We ran HSE06 on V3P (Pm-3n) and found that its volume is 12 Å³/atom.